Simulation summary

HfO2 (P42/nmc), (100) surface, 9.0 Å film by PBEsol => electron affinity 2.0 eV [lab value: HfO2 (phase not stated): electron affinity = 2.7 eV]
hexagonal La2O3 (P-3m1), (0001) surface, 12.1 Å film by PBEsol => electron affinity 1.5 eV [lab value: La2O3 (P-3m1): electron affinity = 1.9 eV]
MoSeTe (P6₃mc, No. 186), isolated sheet, 1L nanosheet by PBE+D3(BJ) (remark: doubtful) => electron affinity 4.1 eV
BN (Fmm2, No. 42), isolated sheet, 3L by r2SCAN => electron affinity 1.5 eV [lab value: BN (cubic, F-43m): electron affinity = -0.3 eV]